DFT results

Within r2SCAN+rVV10, a substrate-free Hf₀.₅Zr₀.₅O₂ film 6 cation layers thick, cut parallel to the (-101) plane of the monoclinic P21/c crystal (Hf and Zr in alternate planes, bare) (remark: not checked against measurements) is found to have an out-of-plane distance between metal-ion layers 1 and 2, numbered from each free surface and averaged over the two of 1.732 Å, an out-of-plane distance between metal-ion layers 2 and 3, numbered from each free surface and averaged over the two of 1.812 Å and an out-of-plane distance between metal-ion layers 3 and 4, numbered from each free surface and averaged over the two of 2.048 Å.
a free-standing (001) slab of polar orthorhombic (Pca21) HfO₂ with 6 cation layers (polar axis c, at +3% biaxial strain, with 1 × (OH⁻ added on the positive face and H⁺ added on the negative face) per 28 Å² cell) was studied in r2SCAN+rVV10 (remark: not checked against measurements), where its interlayer separation Δz between cation planes 1 and 2 (plane 1 at the positive polar surface) equals 2.336 Å, its interlayer separation Δz between cation planes 2 and 3 (plane 1 at the positive polar surface) equals 2.441 Å, its interlayer separation Δz between cation planes 3 and 4 (plane 1 at the positive polar surface) equals 2.446 Å, its interlayer separation Δz between cation planes 4 and 5 (plane 1 at the positive polar surface) equals 2.507 Å and its interlayer separation Δz between cation planes 5 and 6 (plane 1 at the positive polar surface) equals 2.419 Å.
Within r2SCAN+rVV10, a free-standing (111) film of 5 cation layers cut from polar orthorhombic (Pca21) ZrO2 (polar axis c, at +1.5% biaxial strain, with 1 × (OH⁻ added on the positive face and H⁺ added on the negative face) per 47 Å² cell) (remark: not checked against measurements) is found to have an interlayer separation Δz between cation planes 1 and 2 (plane 1 at the positive polar surface) of 2.946 Å, an interlayer separation Δz between cation planes 2 and 3 (plane 1 at the positive polar surface) of 2.921 Å, an interlayer separation Δz between cation planes 3 and 4 (plane 1 at the positive polar surface) of 2.932 Å and an interlayer separation Δz between cation planes 4 and 5 (plane 1 at the positive polar surface) of 2.917 Å.